Calculated properties

Crystal  Case  Theory  Remark  Result
TaI5 adsorbed on Al-terminated Al3Ta(110)  -  rev-vdW-DF2  this method missed its lab check on binding energies; some starts fell apart, so it may be short-lived  Gibbs adsorption energy within the harmonic approximation at 200 °C and 10 Pa -1.27 eV; Gibbs adsorption energy within the harmonic approximation at 300 °C and 10 Pa -0.99 eV; Gibbs adsorption energy within the harmonic approximation at 400 °C and 10 Pa -0.71 eV
splitting of the Ge-H bond of the SiGe model compound Ge(GeH$_{3}$)$_{2}$(SiH$_{3}$)-H by the F⁻ anion in water  direct reaction in 1 M etchant without forming an adduct, 3 extra explicit solvent waters  r²SCAN-D4/SMD//B3LYP-D4  this method missed its lab check  free energy of the pre-reaction complex with respect to the isolated reactants at 25 °C 33.3 kJ mol⁻¹; transition-state Gibbs energy with respect to the separated reactants at 25 °C (Ge-F bond forming, Ge-H bond breaking, hydrogen transfer) 157.2 kJ mol⁻¹; ΔG of the product complex vs. separated reactants (25 °C) 66.9 kJ mol⁻¹
CCHCHCHC adsorbed on Al/Rh-terminated RhAl(110)  -  rev-vdW-DF2  this method missed its lab check  formation energy referenced to gas-phase CH$_{4}$ and H$_{2}$ 6.42 eV
amorphous 4:1:1 indium-gallium-zinc oxide  In atom (neighbours O at 2.14, 2.18, 2.18, 2.24 and 2.36 Å; H at 1.89 Å; nearest metal Zn at 3.14 Å; 1.89 Å from the defect) at interstitial H (charge -1; as H on metal; nearest metals In at 1.9 Å, Zn at 2.0 Å, In at 2.0 Å, Ga at 3.2 Å and In at 3.5 Å)  r2SCAN  not checked against measurements; a learned potential made the glass; usually not the lowest form at this charge; without the cell's charged background, about 0.2 eV higher per unit of positive charge; with the core hole its sign may differ  initial-state chemical shift of the In 1s binding energy from its mean in the defect-free film -0.01 eV; initial-state ΔBE(In 1s) vs. the same atom without the defect 0.06 eV
amorphous SiO2 of ordinary density, built by bond switching  one Ar atom, at one cell's lowest site, centred 3.2 Å from the nearest atom of the undisturbed glass, closest contact Ar to O 3.22 Å  PBE0-D3(BJ) on r²SCAN+rVV10 geometries  not checked against measurements; the glass is a bond-switching model  incorporation energy relative to the isolated gas species (negative if bound) -0.23 eV
an isolated pair of neutral K and Hf atoms  lowest electronic state found, head-on collision, by centre-of-mass energy  scalar-relativistic PBE0  not checked against measurements; lacks spin-orbit coupling, which matters here  internuclear separation at closest approach for E = 1 eV 2.381 Å; internuclear separation at closest approach for E = 3 eV 2.050 Å; internuclear separation at closest approach for E = 10 eV 1.701 Å; internuclear separation at closest approach for E = 30 eV 1.403 Å; internuclear separation at closest approach for E = 100 eV 1.087 Å
cyclo[CCH2CHCHCHCH2CH2CH] adsorbed on Si-terminated IrSi(011) (axes b < a < c)  -  r²SCAN+rVV10//rev-vdW-DF2  the same calculation in rev-vdW-DF2 missed its lab check  formation energy referenced to gas-phase CH$_{4}$ and H$_{2}$ 8.33 eV
Pca21-phase Hf$_{0.5}$Zr$_{0.5}$O$_{2}$ with germanium on 3.12% of its cation sites and charge-uncompensated vacancies on 3.12% of its O sites  unstressed, one Zr$_{16}$Hf$_{15}$GeO$_{62}$ SQS, uniform polarization inversion, SA-type oxygen displacement across the cation planes, Pbcm structure on the path  r2SCAN  not checked against measurements  polarization reversal barrier 147.7 meV per formula unit; energy of the switched state relative to the initial state, with the dopant sites unchanged 15.9 meV per formula unit; half the switched polarization along c 68.3 μC cm⁻²